| compound | symmetry | theory | ΔH_f [eV/atom] |
|---|---|---|---|
| LiScCl2 | No. 194 | r²SCAN | -1.68 |
| Cs2FeH5 | No. 8 | r²SCAN | -0.13 |
| Th3Ni2PtAl3 | No. 189 | r²SCAN | -0.78 |
| MnRhBi | No. 216 | r²SCAN | -0.20 |